crystal & case & method & remark & result \\
\hline
reaction of MoCl₅ with H₂O₂ to form Mo(OOH)Cl₄ and HCl in the gas phase & - & transition-state theory with Eckart tunneling on PW6B95-D3(BJ)//ωB97X-D3(BJ) & the same calculation in ωB97M-V missed its lab check on rates & log₁₀ of the rate coefficient in cm³ molecule⁻¹ s⁻¹ at 100 °C in the high-pressure limit -17.8; log₁₀ of the rate coefficient in cm³ molecule⁻¹ s⁻¹ at 200 °C in the high-pressure limit -17.2; log₁₀ of the rate coefficient in cm³ molecule⁻¹ s⁻¹ at 300 °C in the high-pressure limit -16.7; log₁₀ of the rate coefficient in cm³ molecule⁻¹ s⁻¹ at 400 °C in the high-pressure limit -16.3 \\
hole-induced peroxide defect (self-trapped holes, net charge +2) in amorphous In-Ga-Zn oxide of atomic ratio In:Ga:Zn = 5:1:3 & Fermi level at the conduction band minimum, against the perfect film & HSE06 & a learned potential made the glass; not checked against measurements, and a related check on crystals missed & standard deviation over sites at the top of the valence band of the formation energy (charge +2) 0.26 eV \\
surface reaction C₂H₆_ads → C₂H₅_ads + H_ads on single-crystal Ir(111) & - & r2SCAN+rVV10//rev-vdW-DF2 & the same calculation in rev-vdW-DF2 missed its lab check & reaction barrier measured from the adsorbed reactant 0.45 eV; transition-state energy referenced to the vapour-phase reactant 0.09 eV \\
gas-phase DEA reaction GeH₂Cl + e⁻ → GeH₂ + Cl⁻ & - & CCSD(T)//ωB97X-D3(BJ) & not checked against measurements & thermochemical threshold at 0 K -0.56 eV \\